With DFT-r2SCAN, we obtain for ReCoCu2AuGe (space group Cm, No. 8) a largest atomic moment of 0.65 μB and a size of the spin polarisation at Fermi level of 3 %.

With r2SCAN+U, we obtain for the (10-10) surface of La3Cu2InO9 (space group P-3c1) a surface energy of 1.1 J/m2.

With DFT-r2SCAN, we obtain for La2Ge2AsN5 (space group P2_12_12_1, No. 19) (NSP calculation) an energy of formation of -0.7 eV/atom.

Calculations on Nb3Rh2As2 (space group C2/m) with r2SCAN+rVV10 yield an energy of formation of -0.6 eV/atom.

With DFT-r2SCAN, we obtain for ZrNb2O5 (space group R-3, No. 148) a volume of 14 Å³/atom.

With r2SCAN+U, we obtain for CaNi4O6 (space group Cmcm) a calculated band gap of 0.0 eV.

With DFT-r2SCAN, we obtain for LaSc3O6 (space group Pc, No. 7) a calculated band gap of 4.6 eV.

With DFT-r2SCAN, we obtain for CrNb15O13 (space group P4/mmm, No. 123) a density of 7.37 g/cm³, an energy above competing phases of 36 meV/atom, a cohesive energy of 6.67 eV/atom and a states at Fermi level of 0.38 per eV per atom.

Calculations on Nd2V3O10 (space group I4/mmm, No. 139) with DFT-r2SCAN (remark: 4f moments left out; the magnetic order is undecided) yield a largest atomic moment of 0.48 μB, a magnetisation of 0.04 T, a size of the spin polarisation at Fermi level of 80 % and a lead of parallel spins over the best other order of 1 meV per magnetic atom.

Calculations on Ca3NbO5 (space group P2_1/c, No. 14) with DFT-r2SCAN yield an energy of formation of -3.1 eV/atom.

With DFT-HSE06, we obtain for CrRh3O6 (space group P2_1/c, No. 14) a calculated band gap of 2.5 eV.

With DFT-r2SCAN, we obtain for Mo2FeBe2 (space group P4/mbm, No. 127) a calculated band gap of 0.0 eV.

With DFT-r2SCAN, we obtain for Lu4TiN5 (space group I4/m, No. 87) a volume of 12 Å³/atom.

Calculations on MgMn2B4 (space group Immm) with DFT-r2SCAN yield a shear modulus of 174 GPa and a Young's modulus of 390 GPa.

Calculations on LaBiZnO4 (space group Pna2_1, No. 33) with the learned potential PET-MAD, at its own relaxed structure and not DFT's yield a volume in a learned potential, at its own relaxed structure of 14.85 Å³ per atom, a formation energy in a learned potential, at its own relaxed structures of -2.215 eV per atom and an energy above rivals in a learned potential, at its own relaxed structures of 77 meV per atom.

With DFT-r2SCAN, we obtain for Cr3NiB6 (space group Amm2, No. 38) a density of 5.83 g/cm³, an energy above competing phases of 22 meV/atom, a cohesive energy of 5.53 eV/atom and a states at Fermi level of 0.40 per eV per atom.

With DFT-r2SCAN, we obtain for Cu2TiO4 (space group C2/c) a net moment of 0.0 μB/atom.

With r2SCAN+rVV10, we obtain for Zn2PdIrS5 (space group Cmcm, No. 63) a largest atomic moment of 0.28 μB, a magnetisation of 0.00 T, a size of the spin polarisation at Fermi level of 0.00 % and a lead of parallel spins over the best other order of -4 meV per magnetic atom.

Calculations on Mn3Cu (space group P4/nmm, No. 129) with DFT-r2SCAN yield a volume of 14 Å³/atom.

Calculations on Sc2Si (space group P2/c, No. 13) with DFT-r2SCAN yield a density of 3.21 g/cm³, an energy above competing phases of 27 meV/atom, a cohesive energy of 4.93 eV/atom and a states at Fermi level of 0.68 per eV per atom.

Calculations on the Ti3BO (130) surface (space group Cmcm, No. 63) with DFT-PBEsol yield a surface energy of 2.1 J/m2.

With DFT-r2SCAN, we obtain for Ag2HfSiO5 (space group Pm, No. 6) a net moment of 0.0 μB/atom.

With r2SCAN+rVV10, we obtain for InSbSe3 (space group R3m, No. 160) an energy of formation of -0.4 eV/atom.

With DFT-r2SCAN, we obtain for Pr2RhPt3 (space group P6_3/mmc, No. 194) a density of Pt d states at the Fermi level of 0.44 per eV per Pt atom.

With r2SCAN+rVV10, we obtain for NaLiMgS2 (space group P3m1) a calculated band gap of 3.5 eV.

With r2SCAN, harmonic, we obtain for AlF3 (space group P6_322, No. 182) a lowest optical phonon at Γ (negative if imaginary) by r2SCAN of 210 cm⁻¹, a highest phonon at Γ without the LO shift by r2SCAN of 643 cm⁻¹, a lowest phonon among the waves that double the cell (negative if imaginary) by r2SCAN of 115 cm⁻¹, a most imaginary phonon (negative, or 0 if there is none) by r2SCAN of 0 cm⁻¹, a top of the phonon spectrum by r2SCAN of 786 cm⁻¹ and a mean phonon frequency by r2SCAN of 395 cm⁻¹.

With r2SCAN+rVV10, we obtain for NiCoMoS4 (space group I-42d, No. 122) a largest atomic moment of 2.06 μB, a magnetisation of 0.12 T and a size of the spin polarisation at Fermi level of 8 %.

Calculations on Mg3Fe12Ni8B6 (space group Fm-3m) with DFT-r2SCAN yield a calculated band gap of 0.0 eV.

Calculations on Ti3SiO6 (space group P-1, No. 2) with r2SCAN+U yield an energy of formation of -3.0 eV/atom.

Calculations on Bi2Ni2O5 (space group P21/c) with r2SCAN+U+rVV10 yield a largest atomic moment of 1.64 μB, a magnetisation of 0.00 T and a lead of parallel spins over the best other order of -56 meV per magnetic atom.

With DFT-HSE06, we obtain for YMnSiO5 (space group C2/c, No. 15) a mean altermagnetic splitting in HSE06 of 0.081 eV.

Calculations on Fe2Ga (space group P6_3/mmc, No. 194) with DFT-r2SCAN (remark: the magnetic order is undecided) yield a largest atomic moment of 2.75 μB, a magnetisation of 1.60 T and a size of the spin polarisation at Fermi level of 51 %.